Computed values

At the r2SCAN meta-GGA level, a (0001)-oriented surface of eta-TiNi3 [P63/mmc] (TiNi3 termination above TiNi3) shows a surface energy γ̄ (mean of top and bottom surfaces) of 2.43 J/m^2 and a mean surface stress (fxx + fyy)/2 (tension positive) of 2.2 N/m. At the r2SCAN meta-GGA level, a (011)-oriented surface of Y7Pd2Se2 [Imm2] (Y termination above Y and Se) shows a surface energy γ̄ (mean of top and bottom surfaces) of 0.81 J/m^2 and a mean surface stress (fxx + fyy)/2 (tension positive) of 1.2 N/m. According to r2SCAN meta-GGA, the (001) surface of Ca2Al3Si4 [Cmc21] (ending in Al over Al and Al and, on the other side, ending in Ca over 2 Si) has a surface energy γ̄ (mean of top and bottom surfaces) of 0.79 J/m^2 and a mean surface stress (fxx + fyy)/2 (tension positive) of 1.6 N/m. At the r2SCAN meta-GGA level, the (0001) surface of Ho2Zn17 [R-3m] (ending in Zn over 3 Zn and, on the other side, ending in Ho2Zn6 over Zn) shows a surface energy γ̄ (mean of top and bottom surfaces) of 1.18 J/m^2 and a mean surface stress (fxx + fyy)/2 (tension positive) of 1.9 N/m. According to r2SCAN meta-GGA, a (001)-oriented surface of Fe5Al2Si [I4/mmm] (2 Fe termination above FeSi and, on the other side, 2 Al termination above 2 Fe) has a surface energy γ̄ (mean of top and bottom surfaces) of 2.18 J/m^2 and a mean surface stress (fxx + fyy)/2 (tension positive) of 2.8 N/m. According to r2SCAN meta-GGA, a (01-12)-oriented surface of shandite-type Ni3Sn2S2 [R-3m] (NiSn2 termination above S and, on the other side, S termination above 2 Ni) has a surface energy γ̄ (mean of top and bottom surfaces) of 0.79 J/m^2 and a mean surface stress (fxx + fyy)/2 (tension positive) of 1.4 N/m. According to r2SCAN meta-GGA, a (210)-oriented surface of Ca3GeN [Pm-3m] (Ca2N termination above CaGe and, on the other side, CaGe termination above Ca2N) has a surface energy γ̄ (mean of top and bottom surfaces) of 0.99 J/m^2 and a mean surface stress (fxx + fyy)/2 (tension positive) of 0.6 N/m. At the r²SCAN+U level, a (100)-oriented surface of Sr2Ni(PO4)2 [P21/c] (SrO termination above O and, on the other side, O termination above Sr) shows a surface energy γ̄ (mean of top and bottom surfaces) of 0.80 J/m^2, an E − E_VBM of occupied surface states of 0.24 eV, an energy of the lowest unoccupied surface state below the CBM of 0.52 eV and a mean surface stress (fxx + fyy)/2 (tension positive) of -0.2 N/m. According to r²SCAN+rVV10, the (110) surface of Ba3P2 [I-42d] (ending in half a plane of P over Ba) has a surface energy γ̄ (mean of top and bottom surfaces) of 0.73 J/m^2, an E − E_VBM of occupied surface states of 0.28 eV and a mean surface stress (fxx + fyy)/2 (tension positive) of -0.2 N/m. At the r2SCAN meta-GGA level, a (10-10)-oriented surface of MnNb3Se6 [P6322] (Nb2Se4 termination above MnNb2Se4 and, on the other side, MnNb2Se4 termination above MnNb2Se4) shows a surface energy γ̄ (mean of top and bottom surfaces) of 1.14 J/m^2 and a mean surface stress (fxx + fyy)/2 (tension positive) of -0.1 N/m. According to r2SCAN meta-GGA, a (001)-oriented surface of Ba3TaO6 [C2/m] (a half layer of O termination above Ba) has a surface energy γ̄ (mean of top and bottom surfaces) of 0.62 J/m^2 and a mean surface stress (fxx + fyy)/2 (tension positive) of 1.2 N/m. According to r2SCAN meta-GGA, a (310)-oriented surface of cubic perovskite LaTiO3 (2 O termination above LaTiO and, on the other side, LaTiO termination above 2 O) has a surface energy γ̄ (mean of top and bottom surfaces) of 1.36 J/m^2 and a mean surface stress (fxx + fyy)/2 (tension positive) of 2.0 N/m. At the r2SCAN meta-GGA level, a (10-17)-oriented surface of Ba6SnNb4O18 [R-3m] (a half layer of O termination above Sn and, on the other side, a half layer of O termination above NbO2, 2 O and Nb) shows a surface energy γ̄ (mean of top and bottom surfaces) of 1.00 J/m^2, an E − E_VBM of occupied surface states of 0.34 eV, an energy of the lowest unoccupied surface state below the CBM of 0.14 eV and a mean surface stress (fxx + fyy)/2 (tension positive) of 0.8 N/m. According to r2SCAN meta-GGA, a (10-11)-oriented surface of Mg23Al30 [R-3] (Al termination above Mg and, on the other side, Mg termination above Mg and Mg2Al) has a surface energy γ̄ (mean of top and bottom surfaces) of 0.76 J/m^2 and a mean surface stress (fxx + fyy)/2 (tension positive) of 1.0 N/m. According to r2SCAN meta-GGA, a (0001)-oriented surface of Mn2Co4GaSi [R-3m] (Co termination above Mn and, on the other side, Ga termination above Co) has a surface energy γ̄ (mean of top and bottom surfaces) of 2.73 J/m^2 and a mean surface stress (fxx + fyy)/2 (tension positive) of 1.3 N/m. According to r2SCAN meta-GGA, the (011) surface of NdNiC2 [Amm2] (ending in Nd over C and, on the other side, ending in Ni over C) has a surface energy γ̄ (mean of top and bottom surfaces) of 1.77 J/m^2 and a mean surface stress (fxx + fyy)/2 (tension positive) of 1.1 N/m.